{"formula": "LaIn3S6", "sg": "P21/m", "xc": "r2SCAN+rVV10", "ΔE_f [eV atom⁻¹]": -1.21}
{"formula": "D023-Ga3Zr", "sg": "No. 139", "xc": "DFT-r2SCAN", "ΔE_f [eV atom⁻¹]": -0.52}
{"formula": "Al3Rh6Fe", "sg": "No. 11", "case": "(001) surface", "xc": "DFT-r2SCAN", "γ_surf [J/m²]": 2.33}
{"formula": "GeSeS", "sg": "No. 24", "case": "(100) surface", "xc": "DFT-r2SCAN", "IP [eV]": 6.09}
{"formula": "Pd2ScSi", "sg": "No. 62", "case": "neutral Pd vacancy, Pd-rich", "xc": "DFT-r2SCAN", "formation enthalpy [eV]": 2.22}
{"formula": "CdGaSbSe", "sg": "R3m", "xc": "r2SCAN+rVV10", "B_0 [GPa]": 54}
{"formula": "Zr3Hf4N8", "sg": "No. 12", "case": "neutral N vacancy", "xc": "DFT-r2SCAN", "total magnetic moment change ΔM upon vacancy formation [μB]": 0.00}
{"formula": "Td-WTe2", "experimental value": "density 9.43 g/cm³ (orthorhombic, 298 K)", "xc": "r2SCAN+D4", "mass density [g/cc]": 9.15, "energy above the convex hull of competing phases [meV per atom]": -70, "electronic DOS g(E_F) [per eV per atom]": 0.13}
{"formula": "inverse spinel Ga2FeO4", "sg": "No. 74", "xc": "HSE06 (on a learned potential's structures, which DFT didn't relax again where its forces were small, with any size correction from that potential's own relaxations, and in HSE06's lattice)", "E_m (Cu_i, lowest-barrier path, HSE06) [eV]": 0.474}
{"formula": "C15 V2Ta", "case": "(311) surface", "xc": "DFT-r2SCAN", "γ_surf [J/m²]": 2.85}
{"formula": "W2N", "sg": "I41/amd", "experimental value": "W2N (Fm-3m): formation enthalpy -0.246 eV/atom (298 K)", "xc": "r2SCAN+rVV10", "ΔE_f [eV atom⁻¹]": -0.16}
{"formula": "AlAgS2", "sg": "No. 156", "xc": "HSE06 with spin-orbit coupling", "offset of the lowest direct bandgap above the fundamental bandgap (HSE06 hybrid functional with spin–orbit interaction) [eV]": 0.07, "SOC-induced band gap narrowing (HSE06) [eV]": 0.01}